crystal & space group & functional & volume [Å^3/atom] \\
\hline
Sn3RhLa & #107 & rev-vdW-DF2 & 26.2 \\